Calculated properties

## monoclinic Zr6N5 (C2/m), substitutional fluorine impurity at the nitrogen site (FN) (site 1 of 3), substitution level 1/15
r2SCAN results
substitutional energy: 0.56 eV

## trigonal CdHgTe2 (P3m1), substitutional sulfur impurity at the tellurium site (STe) (site 4 of 6), substitution level 1/24
PBEsol results
substitutional energy: 0.09 eV

## monoclinic Au4In3SnSb4 (Cm), substitutional silver impurity at the indium site (AgIn) (next to 4 Au, 3 Sb and 3 Sn), substitution level 1/9
PET-OMat-S (machine-learned potential) results
substitutional energy: 0.02 eV

## monoclinic MgCd2HgS4 (Pm), substitutional silver impurity at the magnesium site (AgMg), substitution level 1/4
PBEsol+D3 results
remark: doubtful: it includes the strain energy of another functional's geometry
substitutional energy: 3.70 eV

## rhombohedral CaSn2 (R-3m), substitutional indium impurity at the tin site (InSn) (6-fold site), substitution level 1/16
rVV10 results
remark: doubtful: it includes the strain energy of another functional's geometry
substitutional energy: -0.01 eV

## monoclinic Sn6AsTe3S2 (C2/m), substitutional bismuth impurity at the tin site (BiSn) (site 1 of 2), substitution level 1/18
HSE06 results
remark: doubtful: it includes the strain energy of another functional's geometry
substitutional energy: 0.01 eV

## tetragonal CaCoNiGe2 (I-4m2), substitutional iridium impurity at the cobalt site (IrCo), substitution level 1/5
PBEsol results
substitutional energy: -0.38 eV

## orthorhombic CaTi2O4 (Cmcm), substitutional iron impurity at the calcium site (FeCa), substitution level 1/6
HSE06 results
remark: doubtful: it includes the strain energy of another functional's geometry
substitutional energy: 0.18 eV

## 2H-YCuO2 (P6_3/mmc), substitutional sodium impurity at the copper site (NaCu), substitution level 1/8
r²SCAN+rVV10 results
substitutional energy: -1.19 eV

## tetragonal CrFeRh14 (P4/mmm), substitutional platinum impurity at the rhodium site (PtRh) (site 2 of 5), substitution level 1/28
PET-OMat-S (machine-learned potential) results
substitutional energy: -0.21 eV

## rhombohedral Li2SrAg2P2 (R-3m), substitutional tin impurity at the phosphorus site (SnP), substitution level 1/8
MS-B86bl results
remark: doubtful: it includes the strain energy of another functional's geometry
substitutional energy: 1.13 eV

## triclinic Au5Al2 (P-1), substitutional zinc impurity at the aluminum site (ZnAl), substitution level 1/8
r2SCAN results
remark: doubtful: it includes the strain energy of another functional's geometry
substitutional energy: 0.52 eV

## Cd3Hg2Te5 (Cm), As substituting for Te (next to 4 Cd), 1 in 15
HSE06 results
remark: doubtful: it includes the strain energy of another functional's geometry
substitutional energy: 1.76 eV

## La2Pd3InGa4 (C222), Pb substituting for Ga (site 1 of 3), 1 in 12
r2SCAN results
remark: doubtful: it includes the strain energy of another functional's geometry
substitutional energy: 0.82 eV

## 4H(a)-TaSe2, substitutional antimony impurity at the tantalum site (SbTa) (site 1 of 3), substitution level 1/12
BEEF-vdW results
remark: doubtful: it includes the strain energy of another functional's geometry
substitutional energy: 3.28 eV

## Rh2O3(II)-type Al2O3, substitutional zinc impurity at the aluminum site (ZnAl), substitution level 1/16
PET-OMat-S (machine-learned potential) results
remark: doubtful: the cell isn't fully relaxed
substitutional energy: 4.91 eV

## tetragonal CrFeNi6 (P4/mmm), substitutional platinum impurity at the nickel site (PtNi) (next to 2 Cr, 2 Fe and 8 Ni), substitution level 1/24
PBEsol results
substitutional energy: -0.26 eV

## cubic Ca3YAu4 (Im-3m), substitutional sodium impurity at the calcium site (NaCa), substitution level 1/12
MACE-MPA-0 (machine-learned potential) results
substitutional energy: 0.90 eV

## cubic Ti6ZnGa (Pm-3), substitutional aluminum impurity at the gallium site (AlGa), substitution level 1/4
r2SCAN results
substitutional energy: 0.46 eV

## tetragonal HfIr5Al4 (P4/mmm), substitutional silver impurity at the iridium site (AgIr) (13-fold site), substitution level 1/20
PBEsol results
substitutional energy: 1.84 eV

## zircon-type LuVO4, substitutional hydrogen impurity at the oxygen site (H_O), substitution level 1/24
r2SCAN results
substitutional energy: 4.72 eV

## Ba2PdCuN (P4/mmm), As substituting for N, 1 in 6
PBEsol results
substitutional energy: 0.75 eV

## monoclinic Ga4Al3N7 (Cm), substitutional zinc impurity at the gallium site (ZnGa) (site 4 of 4), substitution level 1/8
PBEsol results
substitutional energy: 2.57 eV

## monoclinic Ti5ZnGa2 (C2/m), substitutional mercury impurity at the zinc site (HgZn), substitution level 1/4
PET-OMAD-S (machine-learned potential) results
substitutional energy: -0.01 eV

## cubic Mg2Si, substitutional chromium impurity at the magnesium site (CrMg), substitution level 1/32
PBEsol results
substitutional energy: 1.61 eV

## Sn2OF5 (C2/m), Br substituting for O, 1 in 4
optB86b-vdW results
remark: doubtful: it includes the strain energy of another functional's geometry
substitutional energy: 4.01 eV

## chalcopyrite ZnSnAs2, substitutional palladium impurity at the zinc site (PdZn), substitution level 1/8
HSE06 results
remark: doubtful
substitutional energy: 1.14 eV

## tetragonal MgCdSe2 (P-4m2), substitutional arsenic impurity at the selenium site (AsSe), substitution level 1/16
HSE06 results
substitutional energy: 2.75 eV

## CoGaSn (F-43m), Al substituting for Ga, 1 in 8
revTPSS results
remark: doubtful: it includes the strain energy of another functional's geometry
substitutional energy: -0.15 eV

## MnP-type PtSi, substitutional copper impurity at the platinum site (CuPt), substitution level 1/16
rMS-RPBEl results
remark: doubtful: it includes the strain energy of another functional's geometry
substitutional energy: 1.61 eV

## trigonal Ti2NbAl3 (P-3m1), substitutional tantalum impurity at the niobium site (TaNb), substitution level 1/6
mBEEF results
substitutional energy: 0.21 eV

## triclinic GaAl4PAs4 (P1), substitutional antimony impurity at the arsenic site (SbAs) (site 4 of 4), substitution level 1/12
PBEsol results
substitutional energy: 0.86 eV